Compound, Symmetry, Theory, Remark, ω_max(Γ) [1/cm]
Ba3ZrPb2O9, P-3m1, SevenNet-0+D3(BJ) (machine-learned potential), without LO-TO splitting, 701